{"formula": "MgCdSn2O6", "sg": "R3", "case": "-0.75% biaxial strain in the (10-10) plane", "xc": "PBEsol+D3", "mean electron effective mass [electron masses]": 0.22}
{"formula": "ordered SnS₁.₂₅Se₀.₇₅", "sg": "Cm, monoclinic", "case": "33% unlike-species pairs, Cm ordering", "xc": "r2SCAN", "remark": "doubtful", "hole mass (harmonic mean over directions) [m_e]": 0.611}
{"formula": "RuNi", "sg": "P4/mmm, tetragonal", "case": "uniaxial strain ε = +1.5% along [100]", "xc": "LDA", "density of states within about 0.2 eV of the Fermi level [states/eV per atom]": 1.330, "mean Fermi velocity [10⁵ m/s]": 3.870, "energy relative to the unstrained cell [meV/atom]": 2.163, "uniaxial stress, positive in tension [GPa]": 3.692}
{"formula": "Ni3Cu3Sn2", "sg": "Pm", "case": "at 5 GPa", "xc": "MACE-MPA-0 (machine-learned potential)", "volume [Å³ per atom]": 13.1}
{"formula": "ordered NiGe₀.₃₇₅Si₀.₆₂₅", "sg": "Pm, monoclinic", "case": "(001) biaxial strain, ε = -2.25%", "xc": "r2SCAN", "volume [Å³ per atom]": 12.1}
{"formula": "TaNb₂VO₁₀", "sg": "P4̄, tetragonal", "case": "under biaxial strain of -3.6% in the (001) plane, other dimensions fixed", "xc": "PW91", "calculated band gap [eV]": 2.38}
{"formula": "TiC", "sg": "P6₃/mmc, hexagonal", "xc": "MACE-MPA-0 (machine-learned potential)", "formation energy [eV per atom]": -0.63, "measured": "TiC (NaCl type, Fm-3m): formation enthalpy = -184.1 kJ/mol (298 K)"}
{"formula": "Ta₂WC₃", "sg": "C2/m, monoclinic", "case": "(001) biaxial strain, ε = +0.5%", "xc": "PET-OMAD-S (machine-learned potential)", "volume [Å³ per atom]": 10.8}
{"formula": "WSeTe", "sg": "P6₃mc, hexagonal", "case": "under biaxial strain of -2.25% in the (0001) plane, other dimensions fixed", "xc": "optB88-vdW", "energy relative to the unstrained cell [meV/atom]": 14.54, "mean in-plane stress, positive in tension [GPa]": -4.558}
{"formula": "HfTiCSi", "sg": "Pmn2₁, orthorhombic", "case": "(001) biaxial strain, ε = +2.4%", "xc": "PBEsol", "density of states within about 0.2 eV of the Fermi level [states/eV per atom]": 0.389, "energy relative to the unstrained cell [meV/atom]": 17.95, "mean in-plane stress, positive in tension [GPa]": 8.471}
{"formula": "Ni₃Al₄", "sg": "R3̄m, rhombohedral", "xc": "PBE", "density of states within about 0.2 eV of the Fermi level [states/eV per atom]": 0.573}
{"formula": "Fe₃CoPt₃Ni₅", "sg": "Pmm2, orthorhombic", "case": "(001) biaxial strain, ε = +2%", "xc": "PW91", "density of states within about 0.4 eV of the Fermi level [states/eV per atom]": 0.871, "spin polarisation near the Fermi level [%]": -51.87, "largest spin moment on one atom [μB]": 2.986}
{"formula": "Cd₂AsCl", "sg": "P3m1, trigonal", "case": "(0001) biaxial strain, ε = +2%", "xc": "PBE", "strain normal to the (0001) plane [%]": -1.968}
{"formula": "CuAlO₂", "sg": "P4mm, tetragonal", "xc": "LDA", "remark": "doubtful", "density of states within about 0.2 eV of the Fermi level [states/eV per atom]": 0.272}
{"formula": "LiCu₄PBi₂", "sg": "P4/mmm, tetragonal", "xc": "PBEsol", "volume [Å³ per atom]": 20.7}
{"formula": "monoclinic GaInO3", "sg": "C2/m", "xc": "PBE", "remark": "doubtful", "hole mass (harmonic mean over directions) [m_e]": 2.432}
{"formula": "GaAl₂PAs₂", "sg": "Cm, monoclinic", "case": "(001) biaxial strain, ε = -1.5%", "xc": "PBEsol", "lattice constant a [Å]": 12.94, "lattice constant b [Å]": 3.903, "lattice constant c [Å]": 5.656, "density [g/cm³]": 3.907, "mean distance to the nearest neighbour [Å]": 2.382, "shortest distance from P to its first shell of neighbours [Å]": 2.350}
{"formula": "CsKTeCl6", "sg": "F-43m", "case": "+2% uniaxial strain along [110]", "xc": "PBEsol", "calculated smallest direct gap [eV]": 2.789}
{"formula": "ordered Al₀.₇₅Ga₀.₂₅As", "sg": "P4̄3m, cubic", "case": "(111) biaxial strain, ε = -2.25%", "xc": "GFN1-xTB (tight binding)", "energy relative to the unstrained cell [meV/atom]": 9.508, "mean in-plane stress, positive in tension [GPa]": -3.159}
{"formula": "wurtzite GaP", "sg": "P6₃mc, hexagonal", "case": "(0001) biaxial strain, ε = +3%", "xc": "PBE", "remark": "doubtful", "static dielectric constant": 13.4, "measured": "unstrained GaP (zincblende, F-43m): static permittivity = 11.1 (300 K)"}
{"formula": "ThNi2", "sg": "P6/mmm", "xc": "r2SCAN", "lattice constant a [Å]": 4.075, "lattice constant c [Å]": 3.778, "density [g/cm³]": 10.68, "mean distance to the nearest neighbour [Å]": 2.574, "measured": "a = 3.96, c = 3.844 Å (AlB2 type)"}
{"formula": "Mo₃Ru₃P₂", "sg": "Pm, monoclinic", "xc": "PET-OMat-S (machine-learned potential)", "volume [Å³ per atom]": 14.5}
{"formula": "Cd₃SnS₂Te₂", "sg": "P4/mmm, tetragonal", "case": "P = 1 GPa", "xc": "PBEsol", "density of states within about 0.2 eV of the Fermi level [states/eV per atom]": 0.186}
{"formula": "zincblende InAs", "sg": "F4̄3m, cubic", "case": "uniaxial ε_[111] = +2%, ε⊥ = 0", "xc": "HSEsol", "calculated band gap [eV]": 0.20, "measured": "unstrained InAs (F-43m): band gap = 0.35 eV (300 K)"}
{"formula": "Ni₆Al₇In₂", "sg": "R3, rhombohedral", "case": "uniaxial strain ε = -1.2% along [11̄00]", "xc": "PBE", "volume [Å³ per atom]": 14.7}
{"formula": "GaPSe₄", "sg": "I4̄, tetragonal", "case": "(001) biaxial strain, ε = -2.4%", "xc": "HSE06@PBE", "calculated band gap [eV]": 2.28}
{"formula": "Zr3HfO8", "sg": "P-4m2", "case": "+2.25% biaxial strain in the (001) plane", "xc": "GW (G₀W₀@PBE)", "calculated band gap [eV]": 5.17}
{"formula": "Mg2ScTaO6", "sg": "P4/mmm", "xc": "SevenNet-l3i5 (machine-learned potential)", "remark": "without LO-TO splitting", "highest zone-center phonon frequency [cm⁻¹]": 818}
{"formula": "Gd₃AuB₄", "sg": "Immm, orthorhombic", "xc": "PBE+U", "volume [Å³ per atom]": 17.0}
{"formula": "In3Li5O4", "sg": "Cm", "xc": "MACE-MPA-0 (machine-learned potential)", "formation energy [eV per atom]": -1.37}
{"formula": "Ni₂NCl", "sg": "P3m1, trigonal", "xc": "PET-OMat-S (machine-learned potential)", "remark": "without LO-TO splitting", "highest zone-center phonon frequency [cm⁻¹]": 695}
{"formula": "InAuP₂", "sg": "P4̄m2, tetragonal", "xc": "PBE", "lowest optical phonon at the zone centre (negative if imaginary) [cm⁻¹]": 68.45}